Simulation summary

| compound | symmetry | case | method | remark | result | experimental value |
|---|---|---|---|---|---|---|
| SrPb2O2Cl2 | C2/m | - | vdW-DF-cx | - | calculated lowest direct band-gap energy E_dir 2.474 eV | - |
| ScIn2SbTe6 | Pm | - | DFT-HSE06 | - | calculated lowest direct band-gap energy E_dir 1.439 eV | - |
| AlGeO3 | P-31m | - | DFT-r2SCAN | - | calculated lowest direct band-gap energy E_dir 4.104 eV | - |
| bromellite (BeO) | - | -0.75% biaxial strain in the (11-20) plane | DFT-HSE06 | - | calculated lowest direct band-gap energy E_dir 9.636 eV | unstrained BeO (P63mc): band gap = 10.6 eV |
| MgCd4S2Se3 | R3m | - | DFT-HSE06 | - | calculated lowest direct band-gap energy E_dir 1.829 eV | - |
| B3P2Sb | P-4m2 | - | DFT-HSE06 | - | calculated lowest direct band-gap energy E_dir 0.795 eV | - |
| Sn2PtSSe5 | P3m1 | at 2 GPa | B3LYP | - | calculated lowest direct band-gap energy E_dir 1.947 eV | - |
| wurtzite ZnO | P63mc | -2.25% biaxial strain in the (10-10) plane | DD-r2SCANH | - | calculated lowest direct band-gap energy E_dir 3.365 eV | unstrained ZnO (P63mc): band gap = 3.2 eV (bulk) |
| AgC2N3 | Pnma | -1% uniaxial strain along [001] | DFT-HSE06 | - | calculated lowest direct band-gap energy E_dir 5.189 eV | - |
| Cu2CdSiSeTe3 | Cm | -2% uniaxial strain along [100] | TASK | - | calculated lowest direct band-gap energy E_dir 1.231 eV | - |
| W4S5Se3 | P3m1 | - | HSE06+D3(BJ) | - | calculated lowest direct band-gap energy E_dir 1.254 eV | - |
| InBNP | P3m1 | at 10 GPa | PBEsol0 | - | calculated lowest direct band-gap energy E_dir 1.569 eV | - |
| Cd2Zn3SeTe4 | R3m | - | HISS | - | calculated lowest direct band-gap energy E_dir 1.745 eV | - |
| Li2MgZnAs2 | P-4m2 | - | DFT-HSE06 | - | calculated lowest direct band-gap energy E_dir 1.811 eV; reciprocal of the direction-averaged inverse hole effective mass 0.232 mₑ; Hill shear modulus 41.97 GPa; Hill-averaged Young's modulus 100.1 GPa; elastic constant C11 112.0 GPa; elastic constant C12 22.47 GPa | - |
| RbSr2TaO5 | Immm | - | DFT-HSE06 | - | calculated lowest direct band-gap energy E_dir 5.046 eV; Hill shear modulus 54.94 GPa; Hill-averaged Young's modulus 140.1 GPa; Poisson's ratio ν_H in the Hill approximation 0.275; polycrystalline longitudinal sound velocity 5.435 km/s; polycrystalline shear wave velocity 3.028 km/s | - |
| Mg2TiO4 | P-3m1 | - | CAM-B3LYP | - | calculated lowest direct band-gap energy E_dir 9.374 eV | - |
| Mg3ZnO4 | C2/m | - | OFR2 | - | calculated lowest direct band-gap energy E_dir 3.830 eV | - |
| LaAlSeS | Pm | -1.6% biaxial strain in the (001) plane | DFT-r2SCAN | - | calculated lowest direct band-gap energy E_dir 1.187 eV | - |
| AsTaO4 | Cmc21 | - | DFT-HSE06 | - | calculated lowest direct band-gap energy E_dir 4.340 eV | - |
| SrAlGaB2O7 | R3 | - | r2SCAN0 | - | calculated lowest direct band-gap energy E_dir 7.253 eV | - |
| Mg5SSeTe3 | R3m | - | evGW0@r2SCAN | - | calculated lowest direct band-gap energy E_dir 3.236 eV | - |
| B2NP | P-4m2 | - | HSEsol | - | calculated lowest direct band-gap energy E_dir 2.098 eV | - |
| CdBeSSe | Pmn2_1 | +2.4% biaxial strain in the (001) plane | DD-r2SCANH | - | calculated lowest direct band-gap energy E_dir 3.458 eV | - |
| Ba2SrO3 | Cmcm | at 1.5 GPa | DFT-HSE06 | - | calculated lowest direct band-gap energy E_dir 4.067 eV | - |
| Be3ZnSe4 | P-43m | at 10 GPa | DD-RSH-CAM | - | calculated lowest direct band-gap energy E_dir 3.767 eV | - |
| MoSSe | Cm | - | GW (G₀W₀@r2SCAN) | - | calculated lowest direct band-gap energy E_dir 2.052 eV | - |
| Cs2SnTeO6 | R3 | - | DFT-HSE06 | - | calculated lowest direct band-gap energy E_dir 4.277 eV | - |
| Sn3As4 | I-43d | - | DFT-HSE06 | - | calculated lowest direct band-gap energy E_dir 0.532 eV | - |
| 6H-SiC | P63mc | +1.6% biaxial strain in the (0001) plane | evGW0@PBEsol | - | calculated lowest direct band-gap energy E_dir 4.137 eV | unstrained SiC (cubic, F-43m): smallest direct gap = 6.0 eV (300 K) |
| Al5C3N | P63mc | +0.5% uniaxial strain along [11-20] | DFT-HSE06 | - | calculated lowest direct band-gap energy E_dir 2.548 eV | - |
| Ag2CdGeTe2Se2 | C2 | -0.75% biaxial strain in the (100) plane | HSE12 | - | calculated lowest direct band-gap energy E_dir 1.014 eV | - |
| BaAu2SnTe4 | I222 | - | GAM | doubtful: it relaxed to a cell whose proportions differ from the given one's by over 8% | calculated lowest direct band-gap energy E_dir 1.010 eV | - |